Calculated properties

ferroelectric Pca2_1 HfO₂(111) film sandwiched between Ru(0001) electrodes under short-circuit conditions, 6 cation planes thick, hcp Ru strained to fit the film, abrupt single-domain model, polarization counted from cubic fluorite, with 1/2 N added for each outermost cation at its top interface, at the top electrode / PBEsol on r2SCAN+rVV10 geometries (remark: the same calculation in r2SCAN+rVV10 missed its lab check; includes any change in the interface's bonding) / change in electron barrier height on polarisation reversal (pointing away from the electrode minus towards it) -0.04 eV
(0001)-oriented wurtzite Al₀.₆₇Sc₀.₃₃N between shorted (110)-oriented molybdenum electrodes, 8 cation planes thick, ordered alloy with zigzag chains of the rarer cation, bcc Mo strained to fit the film, abrupt single-domain model, with 1/3 N added for each outermost cation at its top interface, at the top electrode / PBEsol on r2SCAN+rVV10 geometries (remark: the same calculation in r2SCAN+rVV10 missed its lab check; an electrode reconstructed; includes any change in the interface's bonding) / change in electron barrier height on polarisation reversal (pointing away from the electrode minus towards it) -0.38 eV